{"formula": "amorphous InGaZnO4 (cooled at 270 K/ps)", "case": "Ga atom (bonded to 4 O; 3.51 Å from the defect) at an O vacancy (charge +2; the missing O was bonded to 2 In and 2 Zn; nearest metals In at 2.2 Å, In at 2.4 Å, Zn at 2.7 Å, Zn at 2.9 Å and Zn at 3.1 Å)", "xc": "r2SCAN", "remark": "such values missed their lab check; a learned potential made the glass; the sign means little, as η is near 1", "⁷¹Ga QCC (C_Q) [MHz]": 12.5, "asymmetry parameter of the nuclear quadrupole interaction": 0.92}